Simulation summary

Q: What does PET-OMat-S (machine-learned potential) give for Pt₃Rh [Cmmm]?
A: The V/N is 15.2 A^3/atom.

Q: What does HSE06 hybrid DFT give for Ti2TaN3 [Immm]?
A: The calculated VBM–CBM gap is 0.00 eV.

Task: estimate the r2SCAN meta-GGA result for Zn2Si2P3Sb [C2] (on the lattice of Cd2Si2P3Sb) (remark: doubtful).
Answer: static εr 14.4

Q: What does PBEsol+DMFT give for Ni₄Sb₄Ti₂Zr [I4̄2m] ([100]–[001] shear strain: +4.5%)?
A: The maximum long-time d-shell magnetic moment in the paramagnetic phase is 0.006 Bohr magnetons and the max. instantaneous d moment is 1.624 Bohr magnetons.

Task: estimate the r2SCAN meta-GGA result for C₂Hf₃S₂Sc [P3m1].
Answer: intrinsic resistivity at 300 K 34.4 micro-ohm cm

Task: estimate the SCAN result for CuNiSiSr [P6̄m2] (remark: doubtful: it includes the strain energy of another functional's geometry).
Answer: heat of formation -0.41 eV/atom

Q: What does DFT (PBEsol) give for Ag₃KSe₄Zr [P4̄3m]?
A: The heat of formation is -0.70 eV/atom.

Q: What does r2SCAN meta-GGA give for Be₃SeTe₃Zn [Pm] ((100) biaxial strain, ε∥ = +2%, ε⊥ = 0)?
A: The total energy per atom referenced to zero strain is 8.197 meV/atom and the mean in-plane normal stress in the tension-positive convention is 2.759 GPa.

Task: estimate the DFT (PBEsol) result for IrTa [Cmmm] (fixed VIr cell).
Answer: softest optical mode frequency at q = 0 (negative if unstable) 93.33 1/cm

Task: estimate the PET-OMat-S (machine-learned potential) result for AlBP₂ [Pmc2₁].
Answer: ΔH_mix relative to BP (P63mc) and AlP (P63mc) 203.3 meV/atom

Q: What does DFT (PBEsol) give for W3Ag [Cmmm]?
A: The softest optical mode frequency at q = 0 (negative if unstable) is 14.28 1/cm.

Q: What does DFT (PBEsol) give for InKS [Pnma]?
A: The ΘD (elastic) is 190.8 K.

Q: What does r2SCAN meta-GGA give for Ir₂LaZr₂ [I4/mmm] (fixed LaTa₂Ir₂ cell)?
A: The intrinsic resistivity at 300 K is 31.6 micro-ohm cm.

Task: estimate the HSE06 hybrid DFT result for CuIn₂SbSe₂ [I4̄m2] (remark: doubtful: the gap is so narrow that the bands may be inverted).
Answer: direction-averaged hole mass mh (harmonic mean) 0.097 m₀

Q: What does HSE06+D3(BJ) give for PtSSe₇Zr₃ [P3m1]?
A: The V/N is 22.5 A^3/atom.

Task: estimate the HISS result for Cd₃SSe₂ [Immm].
Answer: calculated VBM–CBM gap 0.78 eV

Q: What does HSE06 hybrid DFT give for Al₂WZn [I4̄m2] (under 5 GPa) (remark: without LO-TO splitting)?
A: The highest Γ-point phonon frequency is 377 1/cm.

Q: What does rMS-RPBEl give for Al₂Hf₆Pt [P6̄2m] ((112̄0) biaxial strain, ε∥ = -3%, ε⊥ = 0)?
A: The calculated VBM–CBM gap is 0.00 eV.

Task: estimate the rev-vdW-DF2 result for InSbS3 [Cmc21] (on the lattice of InSbSe3).
Answer: calculated VBM–CBM gap 0.57 eV

Q: What does PBEsol+D3(BJ) give for CsH2PO3S [Cm]?
A: The calculated VBM–CBM gap is 4.44 eV.

Q: What does HSE06 hybrid DFT give for AlBeGaTe₄ [I4̄] (+0.8% (001) biaxial strain)?
A: The calculated VBM–CBM gap is 1.79 eV.

Q: What does LDA (VWN) give for Mg2Pd3Zn [P4/mmm]?
A: The density of states within about 0.2 eV of the Fermi energy is 0.307 states/eV per atom.

Task: estimate the DFT (PBEsol) result for AgMg₄Zr [P4/mmm].
Answer: V/N 20.4 A^3/atom

Task: estimate the DFT-LDA result for Al2B3N4P [Imm2] (remark: doubtful).
Answer: direction-averaged hole mass mh (harmonic mean) 0.387 m₀